DFT results

Crystal & Symmetry & System & Functional & Remark & Result & lab value \\
\hline
In3AlN4 & C2/m & - & DFT (LDA) & doubtful & effective mass of electrons 0.26 mₑ & - \\
Cd1 Hg3 S1 Te3 & Pmm2, no. 25 & +2.25% uniaxial deformation along [100], cell otherwise fixed & PET-OMAD-S (machine-learned potential) & without LO-TO splitting & ω$_{max}$(Γ) 226 cm-1 & - \\
lanthanum yttrium oxide La$_3$YO$_6$ & P3m1, no. 156 & +1% equibiaxial strain in (0001) & AM05 & - & ΔE vs. the undeformed cell 2.112 meV/atom; avg. in-plane stress (+ = tension) 2.303 GPa & - \\
InGa2Al3As6 & Cm & -1.5% biaxial strain in the (001) plane & DFT-PBEsol & - & lattice parameter a 20.81 Å; b-axis lattice constant 4.008 Å; c 7.077 Å; mass per unit volume 4.669 g/cm3; avg. NN distance r$_{NN}$ 2.451 Å; shortest Ga–X distance (X in the first shell) 2.437 Å & - \\
gallium(III) antimonide (GaSb) & F$\bar{4}$3m, no. 216 & fixed InSb cell & DFT-r2SCAN & - & bulk modulus K 17 GPa & unstrained GaSb (zincblende, F-43m): bulk modulus 56.3 GPa \\
lithium tantalum oxide Li$_7$TaO$_6$ & R3, no. 146 & - & DFT (LDA) & - & mean atomic volume 8.8 A^3/atom & - \\
Ca3SiSe & Imma & - & DFT-PBEsol & - & calculated band gap 0.42 eV & - \\
NiAl7 & I4/mmm & +1.2% biaxial strain in the (001) plane & MEAM (force field) & - & lowest zone-centre optic mode frequency (negative when imaginary) 128.9 cm-1 & - \\